Formula & Symmetry & System & Method & N(E) within ~0.2 eV of EF [states/eV per atom] \\
\hline
Ge2Te2S & Cmc2_1, #36 & (100) slab, 5.8 Å thick & DFT-PBEsol & 0.496 \\
Pd2InGa & P63/mmc & - & optPBE-vdW & 0.276 \\